Simulation summary

Q: What does GGA-PBE give for orthorhombic HfNbO4 (Cmmm, no. 65)?
A: The volume is 12.5 Å³ per atom.

Task: estimate the PET-MAD-S 1.6 (machine-learned potential) result for rhombohedral HfTaV4 (R-3m, no. 166).
Answer: volume 15.6 Å³ per atom